Calculated properties

crystal, case, method, "change in the cell's outward dipole (at the transition state, from the surface before the step) [e Å]", Hirshfeld charge of the reacting Si atom (at the transition state) [e], Hirshfeld charge of the reacting Br atom (at the transition state) [e], "change in the cell's outward dipole (after the step, with any gaseous product gone, from the surface before the step) [e Å]"
slab of Si(110) whose top-layer atoms are each capped with one H, "etch step (*Si)(*SiH)2SiH + HBr(g) → (*Si)(*SiH)2SiBr + H2(g) (HBr replacing H), 1.25 nm² surface cell", r2SCAN+rVV10, -0.45, 0.14, -0.22, -0.12